Crystal	Case	Functional	Net spin on the atom (in its Voronoi cell) [electrons]
monoclinic hafnium oxide	(Zr_Hf + Vac_O) complex, charge -1, spin 1/2, on the O site with 4 Hf at a mean 2.20 Å, about C1 symmetry, nucleus: Hf with 6 O at 2.05 to 2.25 Å, 3.36 Å from the atom with the most spin	r2SCAN on HSE06 geometries	0.075